First-principles data

Formula	Case	Method	Remark	Vibrational frequency of F in the fixed host (lowest of three modes) [cm⁻¹]	Vibrational frequency of F in the fixed host (middle of three modes) [cm⁻¹]	Vibrational frequency of F in the fixed host (highest of three modes) [cm⁻¹]
Mo(100) with subsurface interstitial F	10.1 F/nm² adlayer (8 per cell), weakest-bound atom placed in its most stable position 2.15 to 4.3 Å beneath the surface, all others adsorbed	rev-vdW-DF2	-	311	476	517
F incorporated interstitially just under the mixed Ni–Si termination of NiSi(010)	with b < a < c, 5.2 F/nm² adsorbed layer (3 per cell), its most weakly bound atom at the lowest-energy site at depths up to 2.15 Å, the rest of the layer staying on the surface	rev-vdW-DF2	a host atom moved far off its site; metastable, as a structure with a displaced host atom lies lower	155	177	528
subsurface interstitial F under the Si-terminated IrSi(011) surface	axes b < a < c, 1.3 F atoms/nm², most stable site up to 2.15 Å deep	rev-vdW-DF2	a host atom moved far off its site	156	233	475